Simulation summary

PET-OMat-S (machine-learned potential) predicts that NiCuAl2 (P4/mmm) has a second-order elastic constant C44 of 100.3 GPa, a Poisson's ratio (Voigt–Reuss–Hill average) of 0.321, a longitudinal wave speed cL in a polycrystal of 6.030 km s⁻¹, a polycrystalline transverse sound velocity of 3.098 km s⁻¹ and an elastic Debye temperature θD of 444.1 K.

GGA-PBEsol predicts that TiVGe2 (P4/mmm) has a second-order elastic constant C44 of 5.82 GPa, a polarization-averaged intraband plasma energy of 3.152 eV, an in-plane Drude plasma frequency of 2.990 eV, a Drude plasma frequency for light polarized along c of 3.453 eV, a direction-averaged ρλ of 13.23 10⁻¹⁶ Ω m² and a ρλ perpendicular to the c-axis of 14.05 10⁻¹⁶ Ω m².

PET-MAD-S 1.6 (machine-learned potential) predicts that MgGeN2 (P3m1) has a second-order elastic constant C44 of 66.30 GPa, a Poisson's ratio (Voigt–Reuss–Hill average) of 0.246, a longitudinal wave speed cL in a polycrystal of 7.568 km s⁻¹, a polycrystalline transverse sound velocity of 4.392 km s⁻¹ and an elastic Debye temperature θD of 634.6 K.

PET-OMat-S (machine-learned potential) gives ZrWC2 (P-6m2) a second-order elastic constant C44 of 114.1 GPa, a Poisson's ratio (Voigt–Reuss–Hill average) of 0.282, a longitudinal wave speed cL in a polycrystal of 6.444 km s⁻¹, a polycrystalline transverse sound velocity of 3.551 km s⁻¹ and an elastic Debye temperature θD of 522.2 K.

SevenNet-l3i5 (machine-learned potential) predicts that Na2PbO2 (I4/mmm) has a second-order elastic constant C44 of 11.07 GPa, a Poisson's ratio (Voigt–Reuss–Hill average) of 0.249, a longitudinal wave speed cL in a polycrystal of 3.075 km s⁻¹, a polycrystalline transverse sound velocity of 1.778 km s⁻¹ and an elastic Debye temperature θD of 231.6 K.

PET-OMAD-S (machine-learned potential) predicts that AgTlSe2 (I-42d) has a second-order elastic constant C44 of 20.83 GPa, a Poisson's ratio (Voigt–Reuss–Hill average) of 0.366, a longitudinal wave speed cL in a polycrystal of 3.112 km s⁻¹, a polycrystalline transverse sound velocity of 1.431 km s⁻¹ and an elastic Debye temperature θD of 157.3 K.

MACE-MPA-0 (machine-learned potential) predicts that TiAgGa2 (P3m1) (remark: doubtful: the cell is unstable against strain in DFT) has a second-order elastic constant C44 of 10.20 GPa, a Poisson's ratio (Voigt–Reuss–Hill average) of 0.406, a longitudinal wave speed cL in a polycrystal of 3.787 km s⁻¹, a polycrystalline transverse sound velocity of 1.503 km s⁻¹ and an elastic Debye temperature θD of 196.6 K.

PET-OMat-S (machine-learned potential) predicts that YAlN2 (P3m1) has a second-order elastic constant C44 of 38.94 GPa, a Poisson's ratio (Voigt–Reuss–Hill average) of 0.356, a longitudinal wave speed cL in a polycrystal of 6.676 km s⁻¹, a polycrystalline transverse sound velocity of 3.153 km s⁻¹ and an elastic Debye temperature θD of 433.3 K.